{"compound": "Mo-O bond breaking by F⁻(aq) in MoO3 modeled as a MoO2(OH)-OMoO2OH cluster", "system": "3 further explicit waters, etchant at 1 mol/L, a path on which the metal first binds the new group", "method": "r²SCAN-D4/SMD//B3LYP-D4", "remark": "this method missed its lab check; includes the metal's uptake of water; the metal may hold too few waters; forms with a further bridge, which can be much lower, were left out", "Gibbs energy with respect to the infinitely separated reactants of the intermediate with the bond intact and a new group other than water coordinated to the metal at 25 °C [kJ/mol]": -61.4, "G(TS2) − G(separated reactants) for Mo–O bond breaking with H transfer at 25 °C [kJ/mol]": -38.6, "relative Gibbs energy of the post-reaction complex (25 °C, separated reactants as zero) [kJ/mol]": -43.2}
{"compound": "the aqueous oxidation of the Ge-Sn bond of Ge(OH)3-SnH3 (a cluster model of GeSn) by peracetic acid", "system": "3 further explicit waters, etchant at 1 mol/L, multistep oxidation", "method": "r²SCAN-D4/SMD//B3LYP-D4", "remark": "this method missed its lab check", "ΔG(separated reactants → intermediate adduct) at 25 °C [kJ/mol]": 31.6, "Gibbs energy of the second transition state relative to the separated reactants, Sn-O forms, Ge-Sn breaks, O-O breaks and 2 H transfers, 25 °C [kJ/mol]": 49.9}